Simulation summary

Task: estimate the PET-MAD-S 1.6 (machine-learned potential) result for TaPbS2 (P6_3/mmc, No. 194) (biaxially strained by -2.4% in the (0001) plane).
Answer: volume 21.1 Å³ per atom